Calculated properties

Compound	Symmetry	System	Method	Remark	Result
Si/Ti-terminated Ti5Si3(0001) with one Si atom 2.6 Å below the surface replaced by Ru	-	-	rev-vdW-DF2	this method missed its lab check on pure metals; run without spin, though it may be magnetic; reference state: run without spin, though it may be magnetic	segregation energy (from the like site 5.1 Å deep, negative if this site is favored) -0.36 eV
CdSe (cadmium selenide)	#186	In substituting for Cd at the I2 intrinsic stacking fault on (0001), charge +1	r2SCAN (VASP)	not checked against measurements; uncertain by about 0.01 eV from the potential step across the fault	segregation energy (on the site nearest the fault plane, negative if bound, from the side of the polar fault on which the guest's energy is lower) 0.026 eV; segregation energy (on the lowest site near the fault, negative if bound, from the side of the polar fault on which the guest's energy is lower) 0.003 eV
BP	F-43m	Tl on B's site at the coherent twin boundary on (111), a rotation twin, charge 0	PBEsol on rescaled r2SCAN geometries (VASP)	not checked against measurements	segregation energy (on the site nearest the fault plane, negative if bound) -0.226 eV
SiC	P63mc	interstitial Na at the single Shockley stacking fault (3,1) on (0001), 4H polytype, Zhdanov numbers counted towards the Si face, charge +1	r2SCAN (VASP)	not checked against measurements; uncertain by about 0.005 eV from the potential step across the fault	segregation energy (on the lowest site near the fault's middle, negative if bound, from the side of the polar fault on which the guest's energy is lower) 0.006 eV
Ti (titanium)	#194	Ti-site As at the energy barrier top for 1/3[-12-10] shear on (10-10)	PBEsol on r2SCAN geometries	not checked against measurements	segregation energy (on the site nearest the fault plane, negative if bound) 0.415 eV; segregation energy (on the lowest site near the fault, negative if bound) -0.271 eV
Ag (silver)	#225	Ga solute atom at an Ag lattice site, coherent TB on (111),	r2SCAN (VASP)	not checked against measurements	segregation energy (on the site nearest the fault plane, negative if bound) -0.019 eV
AlN (aluminum nitride)	#216	antimony replacing aluminum at the intrinsic stacking fault on the (111) plane, charge 0	PBEsol on rescaled r2SCAN geometries (VASP)	not checked against measurements	segregation energy (on the site nearest the fault plane, negative if bound) 0.358 eV; segregation energy (on the lowest site near the fault, negative if bound) 0.022 eV
ZnS (zinc sulfide)	#216	arsenic replacing sulfur at the intrinsic stacking fault on the (111) plane, charge -1	DFT (r2SCAN)	not checked against measurements	segregation energy (on the site nearest the fault plane, negative if bound, from the side of the polar fault on which the guest's energy is lower) 0.023 eV; segregation energy (on the lowest site near the fault, negative if bound, from the side of the polar fault on which the guest's energy is lower) 0.004 eV